Within DFT-LDA, a bilayer of WSSe (S-W-Se from the bottom) on MoSSe (S-Mo-Se from the bottom) midway between AbA BcB and AbA CaC stacking (sites lettered from the bottom, anions in capitals, strained to a common lattice) (remark: not checked against measurements) is found to have a total energy minus that of the AbA BcB stacking sequence of 22.74 meV per unit cell, a vertical distance between the nearest atomic planes of adjacent layers of 3.137 Å and an electrostatic potential of the top vacuum region relative to the bottom one of 1354.8 mV.